First-principles data

crystal; symmetry; case; method; result
4H-SiC; -; substitutional magnesium impurity at the silicon site paired with a substitutional magnesium impurity at the silicon site, 4H polytype, charge +1, spin 5/2, on the hexagonal site of Si and the quasi-cubic site of Si, about Cs symmetry, nucleus: C with 3 Si at 1.84 to 1.86 Å and 1 Mg at 2.11 Å, 3.46 Å from the atom with the most spin, mean of 2 alike; DFT-HSE06; "isotropic HFCC for ¹³C 7.80 MHz; ¹³C anisotropic hyperfine parameter b (A∥ = a + 2b) 8.69 MHz; atomic spin population (Voronoi partitioning) 0.463 electrons; integrated s spin density inside the atomic PAW sphere 0.013 electrons; PAW-sphere p spin population of the atom 0.253 electrons"
diamond (C); -; substitutional arsenic dopant paired with interstitial carbon, charge +2, spin 1/2, about Cs symmetry, nucleus: C with 4 C at 1.52 to 1.55 Å, 2.29 Å from the atom with the most spin, mean of 2 alike; DD-PBE0 on HSE06 geometries; "isotropic HFCC for ¹³C 29.7 MHz; ¹³C anisotropic hyperfine parameter b (A∥ = a + 2b) 5.11 MHz; atomic spin population (Voronoi partitioning) 0.037 electrons"
monoclinic HfO2; P21/c, #14; substitutional carbon impurity at the oxygen site paired with a substitutional tungsten impurity at the hafnium site, charge -2, spin 1, on the O site with 4 Hf at a mean 2.20 Å, about C1 symmetry, nucleus: C with 1 W at 2.04 Å and 3 Hf at 2.10 to 2.17 Å, part of the defect, 2.04 Å from the atom with the most spin; DD-PBE0 on HSE06 geometries; "isotropic HFCC for ¹³C -11.2 MHz; ¹³C anisotropic hyperfine parameter b (A∥ = a + 2b) -1.72 MHz; atomic spin population (Voronoi partitioning) 0.087 electrons"
wurtzite AlN; P63mc, #186; substitutional carbon impurity at the nitrogen site paired with a substitutional silicon impurity at the aluminum site, charge +1, spin 1/2, about Cs symmetry, nucleus: C with 1 Si at 1.82 Å and 3 Al at 1.99 to 2.11 Å, part of the defect and with the most spin; DD-PBE0 on HSE06 geometries; "isotropic HFCC for ¹³C 24.9 MHz; ¹³C anisotropic hyperfine parameter b (A∥ = a + 2b) 54.9 MHz; atomic spin population (Voronoi partitioning) 0.608 electrons"
α-quartz SiO2; -; substitutional carbon impurity at the oxygen site paired with a potassium interstitial defect, charge +1, spin 1, about C1 symmetry, nucleus: C with 2 Si at 1.82 Å and 1 K at 2.75 Å, part of the defect and with the most spin; PBEsol on HSE06 geometries; "isotropic HFCC for ¹³C 83.2 MHz; ¹³C anisotropic hyperfine parameter b (A∥ = a + 2b) -35.2 MHz; atomic spin population (Voronoi partitioning) 1.616 electrons"